First-principles data

formula, space group, case, functional, result
A15 Mo₃Pt, -, "Ga-on-Mo substitution, 1/24 substitution", r2SCAN, lattice constant a 4.984 Å; mean distance from the doped site to its 14 nearest neighbours 2.896 Å; change in volume per atom -0.057 %
Sn₂Ge₂SSe₇, "P1, #1", "Cl-on-Se substitution (site 6 of 7), 1/14 substitution", r2SCAN+D3(BJ), lattice constant a 3.685 Å; lattice constant b 6.454 Å; lattice constant c 12.96 Å; mean distance from the doped site to its 3 nearest neighbours 2.823 Å; change in volume per atom 1.006 %